Calculated properties

Calculations on neutral antisite Sr on the Pb sublattice in PbSr3Te4 (P4/mmm, #123) (32-atom cell) with r2SCAN-L yield a theoretical widest band gap in the vicinity of the Fermi level of 1.873 eV and a theoretical highest occupied to lowest unoccupied eigenvalue gap of 1.873 eV.
With HSE06, we obtain for S substituting for As in Cs2GeAs2 (Ibam) (1 in 12) a theoretical widest band gap in the vicinity of the Fermi level of 0.814 eV, a theoretical highest occupied to lowest unoccupied eigenvalue gap of 0.814 eV, a total spin magnetic moment of the cell of 1 μB and a maximum site-projected spin moment of 0.198 μB.